Ru(dmbd)(CO)3 adsorbed on Ru(0001) precovered with 7.5 O per nm², 1.59 nm² cell, dmbd: 2,3-dimethylbutadiene by rev-vdW-DF2 (remark: an adsorbed state may be short-lived) -> longest C-O bond length within the adsorbate 1.24 Å
Hf₀.₂₅Zr₀.₇₅O₂ in the polar orthorhombic phase (space group Pca2_1, No. 29) with uncompensated V_O on 3.12% of O sites, zero stress, single Zr₂₄Hf₈O₆₂ SQS, single domain, axis 1 ∥ long axis, axis 3 ∥ P (fluorite reference) by r²SCAN (remark: not checked against measurements) -> piezoelectric constant d33 -3.3 pm/V, piezoelectric constant d31 -2.8 pm/V, piezoelectric constant d32 -2.4 pm/V, piezoelectric constant d15 -3.2 pm/V, piezoelectric constant d24 7.9 pm/V, piezoelectric constant d33,f of a clamped film (along c) -4.95 pm/V
nickel (Fm-3m), Hᵢ center, FM, other low-energy site, H–Ni CN = 4, distance to nearest ideal Ni site = 1.54 Å by PBEsol on rescaled RPBE geometries (remark: not checked against measurements) -> relative energy (above RPBE's most stable site, which has H next to 6 Ni; without zero-point energy) 0.33 eV
CH₃ adlayer on the Si-terminated ZrSi₂(021) surface (c < a < b), lateral cell area: 0.92 nm² by rev-vdW-DF2 -> work function (1.1 per nm²) 4.58 eV, mean Bader charge per adsorbate (1.1 per nm²) -0.67 e, work function (2.2 per nm²) 4.22 eV, mean Bader charge per adsorbate (2.2 per nm²) -0.68 e, work function (3.3 per nm²) 3.87 eV, mean Bader charge per adsorbate (3.3 per nm²) -0.68 e
monoclinic (P21/c) HfO2 with La on 9.38% of the cation sites and P on 9.38% of the cation sites, stress-free, one quasi-random Hf26La3P3O64 cell by r2SCAN+rVV10 -> mean Bader charge of La 2.15 e, mean Bader charge of Hf 2.72 e, mean Bader charge of P 3.87 e, mean Bader charge of O -1.39 e
RhCl adsorbed on Rh(211) with an O precoverage of 7.5 nm⁻², lateral cell area: 1.07 nm² by rev-vdW-DF2 (remark: the layer rearranges into a higher form than its reference, and a lower one may exist) -> net Bader charge on the adsorbate 0.11 e, work function change on adsorption 0.29 eV, highest harmonic wavenumber of the adsorbate 290 cm-1
H/Si(100)-(2×1) at one H per dimer atom, reaction Si-H* + Si2Cl6 → Si-Cl* + SiH(SiCl3)Cl2, slab cell with a surface area of 1.18 nm² by optB88-vdW//r2SCAN+rVV10 (remark: r2SCAN+rVV10 missed its lab check on barriers) -> activation barrier (from the adsorbed state) 1.40 eV, transition-state energy (relative to the separated reactants) 0.75 eV
perovskite SrTiO₃ with 2 Ga substituting for Ti and 1 O vacancy per 4 formula units, lowest arrangement found, stress-free, space group Amm2, pseudocubic axes a ≤ b ≤ c, single domain at 0 K and fixed strain by DFT-LDA (remark: the same calculation in r2SCAN+rVV10 missed its lab check; its symmetry isn't settled; omits the quantum motion that keeps real SrTiO3 non-polar) -> mean static permittivity 41.6, static permittivity along a 36.0, static permittivity along b 63.7, static permittivity along c 25.2
gas-phase dissociative electron attachment e⁻ + InCl(OtBu) → In(OtBu) + Cl⁻ by ωB97M-V//ωB97X-D3(BJ) (remark: not checked against measurements) -> thermochemical threshold energy at 0 K -1.52 eV
gas-phase monomerization of [LiCl]2 by CCSD(T)//ωB97X-D3(BJ) (remark: not checked against measurements) -> bond dissociation energy at 0 K 2.17 eV
stack of nitrided SiO2 on 4H-SiC(11-20), interface no. 1 by HISS (remark: one small model of the interface; the same calculation in HSE06 missed its lab check) -> valence band offset (VBM of 4H-SiC less that of amorphous SiO2) 2.92 eV, conduction band offset (CBM of amorphous SiO2 less that of 4H-SiC) 1.95 eV
O-terminated TiN(111) (1 ML of O on the sites of the next N layer, with H on one third of the O atoms), N atom (bonded to 2 H, and to Ti of the surface) of intact adsorbed NH2, surface coverage 1.08 nm⁻² by r2SCAN on r2SCAN+rVV10 geometries (remark: an idealized termination; at best metastable, as a reacted form is lower; a bond of the surface opens; the hole is probably overscreened in this small cell) -> Bader charge of N (with the core hole, counting its charge) -1.27 e, adsorbate's gain of Bader electrons with the core hole (which overstates the charge transfer) 0.58